First-principles data

Task: estimate the PBEsol result for Ge3Si [P-4m2] (at 2 GPa).
Answer: hole mass (harmonic mean over directions) 0.101 m_e